DFT results

We ran LDA on Ge-substituted Pca2₁ Hf0.5Zr0.5O2, 6.25% of cation sites ((111) film, +1% biaxial strain, Hf15Zr15Ge2O64 SQS cell, single domain, axis 1 = long axis, axis 3 ∥ P (fluorite reference)) (remark: not checked against measurements) and found that its piezoelectric strain coefficient d33,f of a clamped thin film, normal to the film plane is -1.60 pm/V.
We ran HSE06-D3(BJ)//r2SCAN+rVV10 on the etch step (*N)3Si(NH2) + HF(g) + NH3(g) → (*N)3SiF + NH3(g) + NH3(g) (HF replacing NH2, with NH3 as the proton's relay) on amorphous Si3N4 with 4.3 NH2 and 4.3 NH per nm² (at the Si that starts bonded to N at 1.72, N at 1.75, N at 1.77 and N at 1.77 Å, whose 1.72 Å bond breaks, 1.16 nm² cell) (remark: r2SCAN+rVV10 missed its lab check on barriers; its edge-sharing tetrahedra may be unusually reactive; one patch of a glass that a learned potential made; one site of one small amorphous model; the surface is metastable, as it has a lower form) and found that its E_TS (relative to separated reactants) is -0.11 eV and its backward activation energy E_a,b (adsorbed products as reference) is 1.50 eV.
When N2H4 adsorbed on Ru(0001) precovered with 0.6 cymene per nm² (1.59 nm² cell, cymene: p-cymene) is calculated with RPBE//rev-vdW-DF2 (remark: the same calculation in rev-vdW-DF2 missed its lab check on clean surfaces; the clean surface's cell may differ in width), the change in adsorbate binding energy from the clean surface (positive = weakened, negative = strengthened) is 0.27 eV.
When the gas-phase reaction GaCpMe2 → GaCpMe + Me is calculated with a collision-limit estimate on r2SCAN-D4//PBE0-D3(BJ) (remark: not checked against measurements), the upper limit of log10 k∞ (k∞ in s⁻¹) at 200 °C is -12.8, the upper limit of log10 k∞ (k∞ in s⁻¹) at 300 °C is -7.4 and the upper limit of log10 k∞ (k∞ in s⁻¹) at 400 °C is -3.5.
We ran r2SCAN+rVV10 on the band of the symmetric Si-H stretch of SiH2 bonded to Si (one mode per cell) at the reacting site after the step Si2H6(g) → Si2H5* + H* (at the two atoms of one dimer (bare Si and bare Ge)) on clean, 2×1-reconstructed (001) face of silicon (lateral cell size 2.4 nm²) (remark: the product may have lower forms) and found that its harmonic frequency ω is 2188 cm^-1, its Morse-corrected vibrational frequency is 2104 cm^-1 and its harmonic vibrational frequency upon H-to-D isotopic substitution is 1566 cm^-1.
We ran CCSD(T)//ωB97X-D3(BJ) on gaseous Ir(C2H4)(CO) (name: carbonyl(ethylene)iridium) (remark: not checked against measurements) and found that its vertical ionization potential is 8.07 eV, its IP_ad is 7.64 eV, its vertical EA is 1.25 eV, its adiabatic EA is 1.82 eV and its VDE (anion) is 2.15 eV.
We ran transition-state theory on HSE06-D3(BJ)//r2SCAN+rVV10 on the reaction O-H* + Ru(cymene)(chd) → O-Ru(cymene)(chd·H)* (Ru(cymene)(chd) = (1,3-cyclohexadiene)(p-cymene)ruthenium) at a full inhibitor layer of bis(dimethylamino)dimethylsilane (bound by SiMe2(NMe2)2 + H* → SiC4H12N* + C2H7N; 2.1 per nm²) on amorphous SiO2 with 4.1 OH per nm² (1.45 nm² cell, gas at 10 Pa) (remark: not checked against measurements; an unconfirmed saddle; one patch of a glass that a learned potential made; the product can fall back, so it assumes a further step that takes 1 s; the slab has a lower form; with estimated vibrations) and found that its base-10 logarithm of the per-site net rate in s⁻¹ at 150 °C, assuming no competing reactions is -27.4, its base-10 logarithm of the per-site net rate in s⁻¹ at 250 °C, assuming no competing reactions is -25.3 and its base-10 logarithm of the per-site net rate in s⁻¹ at 350 °C, assuming no competing reactions is -23.9.
We ran r2SCAN-D4//PBE0-D3(BJ) on the gas-phase reaction Mo(NtBu)2(NMe2)2 + H2O → Mo(NtBu)2(NMe2)(OH) + HNMe2 (remark: not checked against measurements; the barrier from the reactants' complex may be much higher) and found that its one-step activation enthalpy at 298 K relative to the separated reactants is 3.0 kJ/mol.
We ran r2SCAN+rVV10 on the reaction Si-O + HBr → Si-Br + H-O of one molecule with one Si-O bond in organosilicate glass (SiCOH) with CH2 as a quarter of its bridges (modelled as Si32C16O48H32) (at one 1.6 Å bond picked as typical, with the attacked Si bonded to 4 O, and the leaving O to 2 Si at an angle of 158° to the bond, at the transition state) (remark: the glass is a bond-switching model; the attacked bond doesn't fully break) and found that its imaginary-mode wavenumber with the rest of the host held rigid is 513 cm^-1, its distance between the attacked Si and the leaving O is 1.75 Å, its separation between the Si under attack and the incoming molecule's Br is 3.25 Å, its separation between the incoming molecule's Br and the transferred H is 2.78 Å and its distance d(O–H) between the leaving and transferred atoms is 0.99 Å.
When the etch step (*Ge)3GeCl + H(g) → (*Ge)2GeHCl + *Ge• (H• breaking the Ge-Ge back bond) on Ge(111), with one Cl on each top Ge atom (1.25 nm² cell) is calculated with HSE06-D3(BJ)//r2SCAN+rVV10 (remark: not checked against measurements; its electronic state is in doubt), the reaction energy relative to the separated reactants is -0.60 eV.
When the gas-phase ion-pair formation e⁻ + CoH2 → CoH⁺ + H⁻ + e⁻ is calculated with CCSD(T)//ωB97X-D3(BJ) (remark: not checked against measurements), the thermodynamic threshold energy at 0 K is 9.71 eV.
We ran HSE06 on r2SCAN geometries on a Zn atom (neighbours O at 1.90, 1.96, 1.98, 2.11 and 2.30 Å; nearest metal Ga at 2.70 Å; 5.19 Å from the defect) at an O vacancy (charge +1; the missing O was bonded to 1 In, 1 Ga and 1 Zn; nearest metals Ga at 1.7 Å, In at 2.0 Å, Zn at 2.5 Å, Ga at 3.2 Å and Ga at 3.5 Å) in non-crystalline In–Ga–Zn oxide with [In]:[Ga]:[Zn] = 1:4:1 (remark: not checked against measurements; a learned potential made the glass; the isotropic part lacks core polarization; this form is never the stable one in HSE06) and found that its isotropic value of the ⁶⁷Zn hyperfine A tensor is 8.2 MHz, its smallest-magnitude principal value of the ⁶⁷Zn hyperfine tensor is 7.4 MHz, its principal ⁶⁷Zn hyperfine coupling constant of intermediate magnitude is 7.6 MHz and its largest-magnitude principal value of the ⁶⁷Zn hyperfine tensor is 9.5 MHz.
We ran TASK on Au3In (space group Pmmn) (with the a axis shorter than b) (remark: not checked against measurements) and found that its ρλ along the a axis at constant λ is 8.39 ×10⁻¹⁶ Ω m², its ρλ along the b axis at constant λ is 9.24 ×10⁻¹⁶ Ω m², its resistivity–mean free path product for transport along c, constant-λ approximation is 10.6 ×10⁻¹⁶ Ω m² and its directionally averaged resistivity–mean free path product, constant-λ approximation is 9.34 ×10⁻¹⁶ Ω m².
We ran GGA-PBEsol on polar orthorhombic (Pca21) ZrO2 with Sb on 12.5% of the cation sites and compensating vacancies on 3.12% of the O sites (stress-free, one quasi-random Zr28Sb4O62 cell, uniform polarization reversal with the polar and spacer layers swapping roles) (remark: not checked against measurements) and found that its activation barrier for ferroelectric switching is 30.8 meV per formula unit, its energy difference between the reversed and initial states at fixed dopant positions is 28.4 meV per formula unit and its P_s along c (ΔP/2) is 38.8 μC/cm².
We ran harmonic transition-state theory on rev-vdW-DF2 on the reaction CH3F* → CH3* + F* on Si-terminated CoSi2(111) (remark: this method missed its lab check on barriers; only an estimate, as no saddle converged) and found that its log10(k_f/s⁻¹) at 200 °C is 8.7, its log10(k_f/s⁻¹) at 300 °C is 9.4, its log10(k_f/s⁻¹) at 400 °C is 10.0, its common logarithm of the rate constant of the back reaction in s⁻¹ per site, at 300 °C and unit coverages is -5.6 and its log10 of the reaction probability per incident gas molecule at 300 °C is -3.0.
When Sc on Ge's site in α-GeTe (space group R3m) (with the pure elements as reservoirs) is calculated with r2SCAN+rVV10 with HSE06 band edges (remark: not checked against measurements), the midgap formation energy is -2.58 eV and the favored charge state for the Fermi level at the gap center is 1 e.
We ran r2SCAN + a Boltzmann size-effect model on NiAs-type BiNi (space group P63/mmc, #194) ((10-11)-oriented single crystal, current in the (10-11) plane at 90° to [-12-10], completely diffuse boundary scattering at the surfaces) (remark: not checked against measurements; its bulk resistivity comes from a calculation that missed its lab check) and found that its thin-film resistivity at 295 K and 5 nm thickness is 20.7 μΩ-cm, its thin-film resistivity at 295 K and 10 nm thickness is 15.8 μΩ-cm and its thin-film resistivity at 295 K and 20 nm thickness is 13.4 μΩ-cm.
When dissociative electron attachment to gas-phase SO2F2 yielding F⁻ and SO2F is calculated with PBE0-D3(BJ)//ωB97X-D3(BJ) (remark: not checked against measurements), the thermodynamic threshold energy at 0 K is 1.15 eV.
We ran r2SCAN-D4/SMD//B3LYP-D4 on the reaction of Ge(OH)3–OGeH3 (model compound for GeO2) with HF and the H3O⁺ ion that cleaves the Ge–O linkage in water (reactants plus 3 explicit H2O, preformed etchant complex conc. 1 M, associative mechanism) (remark: this method missed its lab check) and found that its Gibbs free energy of the product complex relative to the separated reactants at 25 °C is 9.1 kJ/mol.
When a S-on-O substitution (S_O) in rock-salt MgO is calculated with DD-RSH-CAM, the emission linewidth at 300 K for electron capture by the +1 charge state is 0.72 eV.
We ran transition-state theory on optB88-vdW//r2SCAN+rVV10 on the reaction Mo(C6H6)2 → Mo(C6H6)* + C6H6 on a-HfO2 (6.7 OH/nm²) (1.19 nm² slab cell, gas phase at 10 Pa) (remark: r2SCAN+rVV10 missed its lab check on sticking probabilities; a lower path may exist; a structure isn't fully relaxed; one patch of a glass that a learned potential made; the saddle covers only part of the step; the saddle may be that of another motion) and found that its decadic logarithm of the reaction probability per incident molecule at 250 °C is -8.3.
When a Zn atom (neighbours O at 1.93, 1.98 and 2.02 Å; H at 1.66 Å; nearest metal Ga at 2.89 Å; 1.66 Å from the defect) at interstitial H (charge -1; as H on metal; nearest metals Zn at 1.7 Å, Zn at 1.7 Å, Ga at 2.2 Å, In at 2.8 Å and In at 3.0 Å) in amorphous form of InGaZnO4 is calculated with r2SCAN ΔSCF (remark: not checked against measurements; a learned potential made the glass; usually not the lowest form at this charge; without the cell's charged background, about 0.2 eV higher per unit of positive charge), the Zn 2p chemical shift in binding energy, referenced to the average of all Zn sites in the defect-free film is 0.13 eV.
When Si–O scission in Si(OH)3-OH by H2PO4⁻(aq) (3 additional explicit water molecules, 1 M etchant, associative mechanism) is calculated with ωB97M-V/SMD//B3LYP-D4 (remark: this method missed its lab check), the gas-phase electronic energy term in the Gibbs free energy barrier ΔG‡ at 25 °C is -108.4 kJ/mol, the implicit solvation term in ΔG‡ (25 °C) is 112.8 kJ/mol, the ZPE contribution to ΔG‡ at 25 °C is 2.4 kJ/mol, the thermal enthalpy part of the Gibbs energy barrier at 25 °C is -0.7 kJ/mol and the −TΔS‡ at 25 °C is 52.5 kJ/mol.
When substitutional Zr on the Ta site in amorphous TaN (mean value over the sites sampled) is calculated with r²SCAN (remark: a learned potential made the glass), the Bader charge on the Zr atom is 1.84 e, the V_B(Zr) is 11.8 Å^3, the on-site magnetic moment of Zr is 0.0 μ_B and the NN distance around Zr is 2.12 Å.
We ran r2SCAN+rVV10 on Pca2_1 ZrO2:Sn with 6.25% Sn on the cation sublattice and 1.56% uncompensated O vacancies on the O sublattice (fully relaxed, single Zr30Sn2O63 SQS) (remark: not checked against measurements) and found that its lattice parameter a is 5.284 Å, its unit-cell parameter b is 5.051 Å and its c is 5.093 Å.
We ran LDA on r2SCAN+rVV10 geometries on a freestanding HfO2 membrane with (001) faces and 6 cation layers, derived from the polar oIII polymorph (Pca2_1) (polar axis along c, 1×2 cell of 52 Å² with 1 Ba on Hf sites in the middle layers, 1 O vacancy, and 2 each of OH⁻ added on the positive face and H⁺ on the negative face) (remark: not checked against measurements; the doped film is only metastable; includes a lasting rearrangement of the host) and found that its solution energy (taking up rock-salt BaO and giving off monoclinic HfO2) is 0.331 eV per Ba.
We ran ωB97M-V/SMD//B3LYP-D4 on hydrolytic Si–N scission by the acid H3O⁺(aq) in a Si(NH2)3-NHSiH3 cluster representing silicon nitride (3 additional explicit water molecules, 1 M etchant, associative mechanism) (remark: this method missed its lab check; probably overstates the barrier, as another protonated group would leave first; another path, with a much lower barrier, may be taken instead; ωB97M-V's Si-N barriers are far below those from measured etch rates) and found that its Gibbs free energy barrier at 25 °C (largest rise from the reactants or any preceding minimum) is 62.7 kJ/mol and its log10 of the reaction rate per bond in 1/s from the Eyring equation at 25 °C with 1 M etchant is 1.8.
When the reaction SiH3* → SiH3(g) (desorption of a radical) at a surface Si atom on 4H-SiC (11-20) surface with the remaining sites H-covered (neighbouring C atom carrying H, lateral cell area 1.07 nm²) is calculated with ωB97M-V//r2SCAN+rVV10 (remark: not checked against measurements), the calculated desorption energy is 3.44 eV.
When the reaction Mo((CH3)3CNH)(NH)* + H* → Mo(NH)* + (CH3)3CNH2* on Mo/N-terminated β-Mo2N(001) is calculated with rev-vdW-DF2 (remark: this method missed its lab check; only an estimate, as no saddle converged), the E_a relative to separately adsorbed reactants is 2.27 eV.
When the reaction NiCp(NO)* + H* → Ni(NO)* + CpH* on Ni/Si-terminated NiSi(111) is calculated with rev-vdW-DF2 (remark: this method puts whole depositions too far uphill), the energy of reaction with all species adsorbed separately is -0.19 eV.
When the aqueous cleavage of the Si-N bond of SiCl(OH)2-NHSiH3 (a cluster model of nitride with leftover Cl) by OH⁻ (3 additional explicit water molecules, 1 M etchant, associative mechanism) is calculated with r2SCAN-D4/SMD//B3LYP-D4 (remark: this method missed its lab check; the change with temperature is unreliable; a lower path may exist; ωB97M-V's Si-N barriers are far below those from measured etch rates), the log10 of the reaction rate per bond in 1/s from the Eyring equation at 80 °C with 1 M etchant is 3.5.
We ran PBE0-D3(BJ) on the gas-phase reaction AsBr3 + H2O → AsBr2(OH) + HBr (remark: not checked against measurements) and found that its enthalpy of reaction at 298 K is 37.0 kJ/mol and its reaction entropy at a temperature of 298 K and a pressure of 1 bar is 6 J/(mol K).